First-principles data

| formula | symmetry | case | theory | remark | result | expt. |
|---|---|---|---|---|---|---|
| Nb₃B₄ | Immm | - | rev-vdW-DF2 | - | N(E) within ~0.2 eV of EF 0.296 states/eV per atom | - |
| TaNi₇ | Fm3̄m | +3% uniaxial deformation along [110], cell otherwise fixed | r2SCAN | - | N(E) within ~0.2 eV of EF 0.866 states/eV per atom | - |
| Hf₂PtSi₂ | Immm | - | OFR2 | - | N(E) within ~0.2 eV of EF 0.485 states/eV per atom | - |
| Cd₂LaNi | Cmcm | +1.5% uniaxial deformation along [010], cell otherwise fixed | PBEsol | - | N(E) within ~0.2 eV of EF 0.491 states/eV per atom; energy relative to the unstrained structure 1.597 meV per atom; uniaxial stress σ (positive in tension) 1.891 GPa | - |
| CaIr₂Al₇ | I4/mmm | - | PBEsol | - | N(E) within ~0.2 eV of EF 0.491 states/eV per atom; Voigt–Reuss–Hill shear modulus 50.83 GPa; isotropic Young's modulus in the Voigt–Reuss–Hill (VRH) scheme 130.2 GPa; elastic stiffness constant C11 179.5 GPa; elastic stiffness constant C12 51.12 GPa; elastic stiffness constant C13 69.97 GPa | - |
| Mg5Pd4Fe | P4/mmm | - | r²SCAN+SOC | doubtful | N(E) within ~0.2 eV of EF 0.374 states/eV per atom | - |
| WMoP₂Sb₂ | Cm | under biaxial strain of -2.4% in the (001) plane | SCAN | - | N(E) within ~0.2 eV of EF 0.178 states/eV per atom | - |
| Ti5WRu4 | P4/mmm | - | WC | - | N(E) within ~0.2 eV of EF 0.465 states/eV per atom | - |
| Ba3Co | Cmmm | - | r²SCAN+rVV10 | - | N(E) within ~0.2 eV of EF 0.929 states/eV per atom; ⟨vF⟩ 2.769 10⁵ m/s | - |
| Ca₃RhO₆ | Fm3̄m | - | r2SCAN | doubtful: two programs disagree under PBEsol | N(E) within ~0.2 eV of EF 0.739 states/eV per atom | - |
| K₂ZrTaC₆ | Fm3̄m | keeping the K₂ZrTaO₆ lattice | rSCAN | - | N(E) within ~0.2 eV of EF 0.527 states/eV per atom | - |
| Mg₂HfPb | P4/mmm | applied [100]–[001] shear of +6.75% | r2SCAN | - | N(E) within ~0.2 eV of EF 0.419 states/eV per atom; ⟨vF⟩ 6.200 10⁵ m/s; energy relative to the unstrained structure 15.37 meV per atom; shear stress τ 3.393 GPa | - |
| Cu₂In₂SnSb | R3m | keeping the Au₂In₂SnSb lattice | r²SCAN+rVV10 | doubtful | N(E) within ~0.2 eV of EF 0.368 states/eV per atom | - |
| Ba₂PbGeO₆ | P4/mmm | - | r2SCAN | - | N(E) within ~0.2 eV of EF 0.319 states/eV per atom | - |
| YRh2GaSi | P4/nmm | - | AM05 | - | N(E) within ~0.2 eV of EF 0.626 states/eV per atom | - |
| Zr4MnCu | P4/mmm | - | PBEsol | - | N(E) within ~0.2 eV of EF 1.163 states/eV per atom | - |
| Pt2Ni | Cmcm | - | r2SCAN | - | N(E) within ~0.2 eV of EF 0.974 states/eV per atom; spin polarization ratio near the Fermi energy -51.90 %; largest single-site spin moment (m_max) 1.004 μB | - |
| Y3Si2C2 | I4/mmm | - | r2SCAN | - | N(E) within ~0.2 eV of EF 0.543 states/eV per atom; Voigt–Reuss–Hill shear modulus 44.20 GPa; isotropic Young's modulus in the Voigt–Reuss–Hill (VRH) scheme 115.6 GPa; elastic stiffness constant C11 179.8 GPa; elastic stiffness constant C12 74.52 GPa; elastic stiffness constant C13 45.14 GPa | - |
| D022 VPt3 | I4/mmm | -3% uniaxial strain along [001] | LDA | - | N(E) within ~0.2 eV of EF 0.981 states/eV per atom; ⟨vF⟩ 2.811 10⁵ m/s; spin polarization ratio near the Fermi energy 16.26 %; largest single-site spin moment (m_max) 0.278 μB | unstrained VPt3 (phase not stated): ordered moment 1 μB (for V, 1.7 K, atomically ordered) |
| VIr₃ | Pm3̄m | external pressure of 2 GPa | SCAN | - | N(E) within ~0.2 eV of EF 0.460 states/eV per atom; ⟨vF⟩ 5.367 10⁵ m/s | - |
| NbMoTe4 | - | sheet | optB88-vdW | - | N(E) within ~0.2 eV of EF 0.503 states/eV per atom | - |
| CuGe₂As₃ | Imm2 | - | r²SCAN+SOC | doubtful: the average over energy may be far from the value at the Fermi level itself, and can even change the other way | N(E) within ~0.2 eV of EF 0.090 states/eV per atom | - |
| Ba₂IrO₄ | I4/mmm | under biaxial strain of -0.8% in the (100) plane | LDA | - | N(E) within ~0.2 eV of EF 0.529 states/eV per atom | - |
| Be₄OsGe | F4̄3m | keeping the Be₄FeGe lattice | HSE06 | - | N(E) within ~0.2 eV of EF 0.066 states/eV per atom | - |